With r²SCAN, we obtain for Sr4La2Bi2Mg3NiTa4O24 (P-1) a crystal density of 7.46 g cm⁻³ and a cohesive energy Ec of 6.20 eV per atom. With r²SCAN, we obtain for Co3Fe2Si (P-3m1, no. 164) a crystal density of 7.85 g cm⁻³, a signed distance to the hull of all other phases (positive above) of 15 meV per atom, a cohesive energy Ec of 5.03 eV per atom and a DOS at EF of 0.22 per eV per atom.